Calculated properties

PET-OMAD-S (machine-learned potential) run on BeZn₃S₄ in No. 115 finished: minimum optical phonon frequency ω_min at the Γ point (imaginary modes negative) = 80.16 1/cm
Stillinger-Weber (force field) run on Cd4Zn3S5Te2 in R3m, +1% biaxial strain in the (0001) plane finished: minimum optical phonon frequency ω_min at the Γ point (imaginary modes negative) = 29.89 1/cm
GGA-PBEsol run on magnesium hexafluorostannate in No. 225, at 16 GPa finished: minimum optical phonon frequency ω_min at the Γ point (imaginary modes negative) = -149.4 1/cm, ⟨ε∞⟩ = 1.993, mean long-wavelength refractive index = 1.412, birefringence (ne − no) = 0.000
rVV10 run on NbWSSe₃ in No. 156, at 8 GPa finished: minimum optical phonon frequency ω_min at the Γ point (imaginary modes negative) = 35.53 1/cm
r²SCAN run on ZrHf₂O₆ in No. 8 finished: minimum optical phonon frequency ω_min at the Γ point (imaginary modes negative) = -109.8 1/cm, ⟨ε∞⟩ = 4.356, mean long-wavelength refractive index = 2.087
GGA-PBEsol run on Ba₂HfTaO₆ in No. 123 finished: minimum optical phonon frequency ω_min at the Γ point (imaginary modes negative) = 84.74 1/cm, ab-plane electron-phonon resistivity at room temperature = 20.26 μΩ·cm, ρph(300 K) along c = 18.62 μΩ·cm, λ = 0.229, mean free path of electrons at room temperature = 11.68 nm
SevenNet-0 (machine-learned potential) run on Na3Cd2Cl7 in I4/mmm finished: minimum optical phonon frequency ω_min at the Γ point (imaginary modes negative) = -102.8 1/cm
PET-OMat-S+D3(BJ) (machine-learned potential) run on NaGeP in No. 156 finished: minimum optical phonon frequency ω_min at the Γ point (imaginary modes negative) = 107.8 1/cm
SevenNet-l3i5 (machine-learned potential) run on BaSrPdAg in No. 38 finished: minimum optical phonon frequency ω_min at the Γ point (imaginary modes negative) = 53.73 1/cm
r²SCAN run on SrCO3 in R3m, +2% uniaxial strain along [1-100], other dimensions held finished: minimum optical phonon frequency ω_min at the Γ point (imaginary modes negative) = 122.9 1/cm, ⟨ε∞⟩ = 2.697, mean long-wavelength refractive index = 1.642; vs measured: unstrained SrCO3 (Pnma): refractive index 1.61 (at 589 nm)
r²SCAN run on gallium tantalate in No. 216, on the lattice of GaVO4 finished: minimum optical phonon frequency ω_min at the Γ point (imaginary modes negative) = -217.5 1/cm, ⟨ε∞⟩ = 2.243, mean long-wavelength refractive index = 1.498, birefringence (ne − no) = 0.000
r²SCAN run on ZnAl2SiO6 in R3 finished: minimum optical phonon frequency ω_min at the Γ point (imaginary modes negative) = 141.1 1/cm, ⟨ε∞⟩ = 3.315, mean long-wavelength refractive index = 1.821, birefringence (ne − no) = -0.012
GGA-PBEsol run on LuMo5 in P4/mmm, -1% uniaxial strain along [100] finished: minimum optical phonon frequency ω_min at the Γ point (imaginary modes negative) = 73.81 1/cm
HSE run on In₂AlNAs₂ in No. 156 finished: minimum optical phonon frequency ω_min at the Γ point (imaginary modes negative) = 41.02 1/cm
GGA-PBEsol run on In₅P₃AsSb in No. 8, +2.25% biaxial strain in the (001) plane finished: minimum optical phonon frequency ω_min at the Γ point (imaginary modes negative) = 42.52 1/cm
PET-OMAD-S (machine-learned potential) run on Y₂AlSi₂ in No. 71, +0.5% biaxial strain in the (001) plane finished: minimum optical phonon frequency ω_min at the Γ point (imaginary modes negative) = 140.4 1/cm
HSE run on HfCu₂ in No. 191, +0.75% biaxial strain in the (0001) plane finished: minimum optical phonon frequency ω_min at the Γ point (imaginary modes negative) = 111.5 1/cm
PET-OMat-S (machine-learned potential) run on lonsdaleite silicon finished: minimum optical phonon frequency ω_min at the Γ point (imaginary modes negative) = 115.7 1/cm, Tr(κL)/3 at room temperature = 109.1 W/(m K), in-plane (⊥ c) lattice thermal conductivity at room temperature = 112.6 W/(m K), c-axis phonon thermal conductivity κph at room temperature = 102.2 W/(m K), isotopically pure lattice thermal conductivity κ_pure at room temperature, averaged over x, y and z = 115.1 W/(m K); vs measured: Si (Fd-3m): thermal conductivity 1.45 W/(cm K), or 145 W/(m K) (n-type); Si (diamond, Fd-3m): thermal conductivity 148 W/(m K)
BEEF-vdW run on Ga₃BN₂P₂ in No. 115 finished: minimum optical phonon frequency ω_min at the Γ point (imaginary modes negative) = 122.7 1/cm
r²SCAN run on Ag₃AuTeSe in No. 146, +0.8% biaxial strain in the (0001) plane finished: minimum optical phonon frequency ω_min at the Γ point (imaginary modes negative) = 41.34 1/cm
MACE-MPA-0 (machine-learned potential) run on Eu₆STe₅ in No. 12 finished: minimum optical phonon frequency ω_min at the Γ point (imaginary modes negative) = 48.48 1/cm
r2SCAN+D3(BJ)-ATM run on NiAs-type magnesium telluride in No. 194, +1.5% biaxial strain in the (0001) plane finished: minimum optical phonon frequency ω_min at the Γ point (imaginary modes negative) = 93.98 1/cm, ⟨ε∞⟩ = 7.608, mean long-wavelength refractive index = 2.758, birefringence (ne − no) = -0.004
HSE12 run on Ag₃Ga in No. 221 finished: minimum optical phonon frequency ω_min at the Γ point (imaginary modes negative) = 87.65 1/cm
MACE-MPA-0 (machine-learned potential) run on Hf₂W₃Mn in No. 166 finished: minimum optical phonon frequency ω_min at the Γ point (imaginary modes negative) = 105.7 1/cm